{"formula": "monoclinic HfO2", "case": "N at an interstitial site next to a Ti-on-Hf substitution, charge +2, C1 symmetry, local vibrational mode: the highest of 2", "xc": "DFT (r2SCAN)", "remark": "its lab check passed, but had no case like this", "vibrational frequency in the harmonic approximation [cm⁻¹]": 1097, "harmonic frequency ω with nitrogen-15 substituted for the defect's nitrogen-14 atom [cm⁻¹]": 1075}
{"formula": "(10-10) α-quartz SiO2 bearing 7.6 vicinal OH groups per nm²", "case": "etch step (*O)3SiF + HF(g) → (*O)2SiF2 + *OH (HF breaking the Si-O back bond, with a neighbouring group of the surface as the proton's relay), 1.31 nm² slab model", "xc": "transition-state theory on rev-vdW-DF2//r²SCAN+rVV10", "remark": "r2SCAN+rVV10 missed its lab check on barriers", "log10 of the reaction rate per free site in s⁻¹ from the gas phase at 1 Torr and 25 °C": -16.6, "log10 of the reaction rate per free site in s⁻¹ from the gas phase at 1 Torr and 250 °C": -8.7, "log10 of the reaction rate per free site in s⁻¹ from the gas phase at 1 Torr and 600 °C": -4.5, "base-10 logarithm of the first-order rate constant in s⁻¹ for reaction of the adsorbed reactant at 25 °C": -16.6, "base-10 logarithm of the first-order rate constant in s⁻¹ for reaction of the adsorbed reactant at 250 °C": -4.3, "base-10 logarithm of the first-order rate constant in s⁻¹ for reaction of the adsorbed reactant at 600 °C": 2.1}
{"formula": "loss of one H atom from adsorbed CHN(CH)CH2CHN to the Co/Si-terminated CoSi2(110) surface, leaving CHN(CH)CHCHN* and H*", "xc": "harmonic transition-state theory on rev-vdW-DF2", "remark": "this method missed its lab check on barriers", "200 °C forward rate constant, log10(k/s⁻¹)": 5.4, "300 °C forward rate constant, log10(k/s⁻¹)": 6.8, "400 °C forward rate constant, log10(k/s⁻¹)": 7.8, "common logarithm of the rate constant of the back reaction in s⁻¹ per site, at 300 °C and unit coverages": 5.5}
{"formula": "amorphous Ga-Zn oxide (Ga:Zn = 1:1)", "case": "O atom (of those within 4 Å) whose 1s level changes most at an O vacancy (charge 0)", "xc": "r²SCAN with half a core hole", "remark": "such values missed their lab check; a learned potential made the glass; some sites include a lasting rearrangement of the glass", "site-averaged O K-edge XANES onset energy (4 sites with 3 Ga nearest neighbors, 0.25 Mb cross-section criterion, 1 eV broadening, energy scale aligned with the measured ZnO peak) [eV]": 532.64, "mean O K-edge onset energy of the 6 sites coordinated by 1 Ga and 2 Zn (at a cross section of 0.25 Mb, 1 eV broadening, aligned to the experimental ZnO peak) [eV]": 531.74, "mean O K-edge onset energy of the 5 sites coordinated by 1 Ga and 3 Zn (at a cross section of 0.25 Mb, 1 eV broadening, aligned to the experimental ZnO peak) [eV]": 532.14, "centroid of the O K-edge X-ray absorption spectrum between 528 and 548 eV, broadened by 1 eV, aligned to the experimental peak of ZnO and averaged over 32 sites [eV]": 539.03, "spectral centre of mass of the O K-edge absorption (528 to 548 eV, 1 eV smearing, calibrated using the measured peak of ZnO, minimum among 32 sites) [eV]": 538.54, "centroid energy Ec of the O K-edge X-ray absorption spectrum (integration window 528–548 eV, 1 eV broadening, measured ZnO peak as energy calibrant, largest value for 32 sites) [eV]": 539.46}
{"formula": "α-Al2O3", "case": "Y-on-Al substitution next to a F-on-O substitution, charge 0, spin 1/2, about C1 symmetry, nucleus: O with 4 Al at 1.85 to 1.96 Å, 3.53 Å from the atom with the most spin", "xc": "r²SCAN on HSE06 geometries", "remark": "this charge is never the stable one; in a test radical the isotropic part was over 25% off the all-electron value", "Fermi contact hyperfine coupling a_iso of ¹⁷O [MHz]": -66.8, "¹⁷O anisotropic HFCC A_aniso (A∥ = A_iso + 2A_aniso) [MHz]": -4.42}
{"formula": "a-In-Ga-O (cation ratio In:Ga = 3:1)", "case": "In atom (bonded to 6 O; 3.66 Å from the defect) at interstitial H (charge -1; as H on metal; nearest metals In at 1.8 Å, In at 2.0 Å, Ga at 2.9 Å, In at 3.1 Å and In at 3.3 Å)", "xc": "HSE06 on r²SCAN geometries", "remark": "such values missed their lab check, which had only other elements; a learned potential made the glass; usually not the lowest form at this charge", "¹¹⁵In NQCC (C_Q) [MHz]": 245}
{"formula": "MoHF5* → MoF5* + H* on Mo(110)", "xc": "rev-vdW-DF2", "remark": "this method missed its lab check; the saddle is mainly another motion than the bond's breaking", "ETS − EIS, with the adsorbed reactant as initial state [eV]": 0.50}
{"formula": "magnesium-doped 4H-SiC (P6_3mc) containing 1.3×10²¹ cm⁻³ of substitutional Mg_C (2.78% of that sublattice)", "case": "periodic array of neutral dopants, site beside 4 Si (quasi-cubic), at the undoped r2SCAN lattice, site symmetry 1, no spin-orbit coupling", "xc": "DFT (r2SCAN)", "remark": "not checked against measurements; another form is close in energy, and other methods may prefer it; other states lie between the host-like edges", "calculated gap between occupied and unoccupied bands of the doped supercell at the sampled k-points [eV]": 0.574}
{"formula": "reactant complex of the gas-phase ligand exchange NiH(tmeda)Cl + AlH3 → NiH2(tmeda) + AlH2Cl", "case": "triplet; tmeda: tetramethylethylenediamine", "xc": "ωB97M-V//ωB97X-D3(BJ)", "remark": "not checked against measurements; a ground state's spin is unsure", "ΔH(298 K) relative to separated reactants [kJ mol⁻¹]": -149.3}
{"formula": "the fourth intermediate in the aqueous cleavage of the Ge-N bond of GeF3-NHGe(OH)3 (a cluster model of the oxidised surface of a nitride of Ge) by HCl", "case": "3 further explicit waters, etchant at 1 mol/L, its parts already together, associative path; at this point: adduct", "xc": "ωB97M-V/SMD//B3LYP-D4", "WBI of the Ge–N bond to the leaving group": 0.43, "IAO charge on the central Ge atom [e]": 1.65, "IAO atomic charge on the departing N atom [e]": -0.88}
{"formula": "Rh", "sg": "Fm-3m, No. 225", "case": "cleavage fracture on a (111) plane decorated with La_Rh substitutional defects, La areal density 4.0 nm⁻², i.e. 1 per 4 in-plane primitive cells, uncharged cell, interlayer spacing 2.19 Å at the cut", "xc": "RPBE on rescaled r²SCAN geometries", "remark": "not checked against measurements; may be of another magnetic state", "relaxed work of separation W_sep (both surfaces combined) [J m-2]": 1.99}
{"formula": "the reaction SiH4* → SiH3* + H* on Si-terminated NbSi2(10-12) precovered with 7.8 CH3O per nm²", "case": "1.53 nm² cell", "xc": "optB88-vdW//rev-vdW-DF2", "remark": "the same calculation in rev-vdW-DF2 missed its lab check on clean surfaces' barriers; the surface itself rearranges; an adsorbed state may be short-lived; it may split as it lands; the layer rearranges into a higher form than its reference, and a lower one may exist; no saddle was found on the path", "activation energy along the proposed path, from the adsorbed reactant [eV]": 0.74}
{"formula": "isolated Zn atom on 2×1-reconstructed Ge(100) with each dimer atom capped by one H", "xc": "transition-state theory on rev-vdW-DF2 with r²SCAN+rVV10's prefactor", "remark": "the same calculation in r2SCAN+rVV10 missed its lab check on barriers; only a scale, as the barrier is under 3 kT", "single-path hopping rate in the most favourable direction at 100 °C [s⁻¹]": 2.2e+11, "single-path hopping rate in the most favourable direction at 250 °C [s⁻¹]": 4.4e+11, "single-path hopping rate in the most favourable direction at 400 °C [s⁻¹]": 6.5e+11}
{"formula": "ZnSe", "case": "Se-site vacancy next to an In-on-Zn substitution, lowest-energy configuration for each charge state", "xc": "DD-r²SCAN", "remark": "not checked against measurements", "relaxation volume for q = -1, EF at the VBM [Å³]": -15.3, "relaxation volume for q = -1, EF at the CBM [Å³]": -26.5, "minimum dE_f/dε over defect orientations for biaxial tensile strain in the (001) plane, q = -1, EF at the VBM [meV/%]": -1, "largest (most positive) strain derivative of the formation energy among defect orientations, (001) biaxial tension, charge state -1, Fermi level at the valence band maximum [meV/%]": 160, "rate of change of the formation energy with uniaxial-stress tensile strain along [110], q = -1, Fermi energy at the valence band edge, lowest value over orientations [meV/%]": -10, "max ∂E_form/∂ε for [110] uniaxial stress, tension positive, maximum taken over orientations, charge state q = -1, εF = VBM [meV/%]": 86}
{"formula": "amorphous In-Zn oxide (In:Zn = 1:2)", "case": "O atom (of a hydroxyl; neighbours In at 2.10 Å (which has 6 O), Zn at 2.11 Å (4 O), Zn at 2.43 Å (5 O); H at 0.968 Å; 0.97 Å from the defect) at interstitial H (charge +1; as a hydroxyl; nearest metals Zn at 2.5 Å, In at 2.6 Å, Zn at 2.6 Å, Zn at 2.6 Å and In at 3.0 Å)", "xc": "LAK ΔSCF on r²SCAN geometries", "remark": "a learned potential made the glass; includes a lasting rearrangement of the glass; without the cell's charged background, about 0.2 eV higher per unit of positive charge", "O 1s core-level shift (CLS) from the mean O binding energy in the pristine film [eV]": 1.50}
{"formula": "HfZrO4", "sg": "Pc, No. 7", "case": "Ti-on-Hf substitution next to an Al-on-Hf substitution, ordered alloy, lowest-energy configuration for each charge state", "xc": "DD-r²SCAN", "remark": "its two charges lie on unlike sites or axes; not checked against measurements", "transition level ε(-/2-) measured from the VBM [eV]": 4.27, "pressure coefficient of ε(-1/-2) − EV [meV/GPa]": 29, "pressure coefficient of the (-1/-2) transition level relative to the conduction band, as depth below the CBM [meV/GPa]": -16}